Simulation summary

InGaZnO$_4$ with an amorphous structure, O atom (neighbours Ga at 1.85 Å (which has 4 O), Zn at 2.05 Å (4 O), Zn at 2.13 Å (5 O), In at 2.15 Å (5 O); 3.01 Å from the defect) at an O vacancy (charge 0; the missing O was bonded to 1 In, 1 Ga and 1 Zn; nearest metals Ga at 1.8 Å, In at 2.1 Å, Zn at 2.4 Å, Ga at 2.8 Å and Ga at 3.2 Å), convolved with a 1 eV broadening function, energies calibrated on the observed peak of ZnO; r²SCAN with a full core hole (remark: such values missed their lab check; a learned potential made the glass; it may ionize in a larger cell); O K-edge XANES peak energy (peak 5 of 5): 544.2 eV